{"compound": "trigonal NaLiMoCl6", "space_group": "P-31c", "method": "r2SCAN+U", "highest pure quadrupole resonance frequency of chlorine [MHz]": 12.2}
{"compound": "trigonal LiLaMg2Ge2", "space_group": "P-3m1", "method": "r2SCAN", "highest pure quadrupole resonance frequency of germanium [MHz]": 1.56}
{"compound": "tetragonal V2WRu", "space_group": "P4/mmm", "method": "r2SCAN", "highest pure quadrupole resonance frequency of ruthenium [MHz]": 14.8}
{"compound": "cubic double perovskite Sr2GaTaO6", "method": "r2SCAN", "highest pure quadrupole resonance frequency of oxygen [MHz]": 0.629}
{"compound": "cubic AgCu3Ta4O12", "space_group": "Im-3", "method": "r2SCAN", "highest pure quadrupole resonance frequency of oxygen [MHz]": 0.333}
{"compound": "Y12MgCo6", "space_group": "Im-3", "method": "r2SCAN", "highest pure quadrupole resonance frequency of cobalt [MHz]": 8.75}
{"compound": "Ba2SrSbO6", "space_group": "Fm-3m", "method": "r2SCAN", "highest pure quadrupole resonance frequency of oxygen [MHz]": 0.512}
{"compound": "Cs2AgScBr6", "space_group": "Fm-3m", "method": "r2SCAN+rVV10", "highest pure quadrupole resonance frequency of bromine [MHz]": 66.4}
{"compound": "cubic double perovskite Sr2ScTaO6", "method": "r2SCAN", "highest pure quadrupole resonance frequency of oxygen [MHz]": 0.141}
{"compound": "tetragonal ZrCuGaGe", "space_group": "P4/nmm", "method": "r2SCAN", "highest pure quadrupole resonance frequency of germanium [MHz]": 10.1}
{"compound": "Ba2ScGeO6", "space_group": "Fm-3m", "method": "r2SCAN", "highest pure quadrupole resonance frequency of oxygen [MHz]": 0.862}
{"compound": "cubic Ba2FeCmO6", "space_group": "Fm-3m", "method": "r2SCAN+U", "highest pure quadrupole resonance frequency of oxygen [MHz]": 1.50}
{"compound": "Ra2EuTeO6", "space_group": "Fm-3m", "method": "r2SCAN", "highest pure quadrupole resonance frequency of oxygen [MHz]": 1.75}
{"compound": "rhombohedral ScAg2Ga2", "space_group": "R-3m", "method": "r2SCAN", "highest pure quadrupole resonance frequency of gallium [MHz]": 13.2}
{"compound": "elpasolite Cs2NaGdCl6", "method": "r2SCAN+rVV10", "highest pure quadrupole resonance frequency of chlorine [MHz]": 2.69}
{"compound": "spinel MgRh2O4", "method": "r2SCAN", "highest pure quadrupole resonance frequency of oxygen [MHz]": 0.381}